DFT results

[r²SCAN] CaAu3Ga2 (space group P63/mmc): mean Bader charge on calcium atoms = 1.45 e, mean Bader charge on gold atoms = -0.76 e, mean Bader charge on gallium atoms = 0.41 e
[r²SCAN] intermetallic LaPdAg2In4 (space group R-3m): mean Bader charge on lanthanum atoms = 1.42 e, mean Bader charge on palladium atoms = -0.71 e, mean Bader charge on silver atoms = -0.48 e, mean Bader charge on indium atoms = 0.06 e
[r2SCAN+rVV10] SrLaCuSe3 (space group Pnma): mean Bader charge on strontium atoms = 1.50 e, mean Bader charge on lanthanum atoms = 1.83 e, mean Bader charge on copper atoms = 0.30 e, mean Bader charge on selenium atoms = -1.21 e
[r²SCAN] AgSiP (space group R3m): mean Bader charge on silver atoms = 0.00 e, mean Bader charge on silicon atoms = 1.52 e, mean Bader charge on phosphorus atoms = -1.52 e
[r²SCAN] Li3Ta7O19 (lithium tantalum oxide) (space group P6_3/m): mean Bader charge on lithium atoms = 0.91 e, mean Bader charge on tantalum atoms = 3.08 e, mean Bader charge on oxygen atoms = -1.28 e
[r2SCAN+rVV10] CsAcTe4 (cesium actinium telluride) (space group P4/nbm): mean Bader charge on cesium atoms = 0.78 e, mean Bader charge on actinium atoms = 1.88 e, mean Bader charge on tellurium atoms = -0.66 e
[r²SCAN] Sc6FeSb2 (scandium iron antimonide) (space group P-62m): mean Bader charge on scandium atoms = 1.28 e, mean Bader charge on iron atoms = -3.38 e, mean Bader charge on antimony atoms = -2.16 e
[r²SCAN] Ni3Al2B2 (space group Cmmm): mean Bader charge on nickel atoms = -0.87 e, mean Bader charge on aluminum atoms = 1.88 e, mean Bader charge on boron atoms = -0.57 e